Calculated properties

Q: What does HISS+SOC give for tetragonal strontium selenate in I4_1/amd, tetragonal?
A: The calculated direct band gap is 6.970 eV.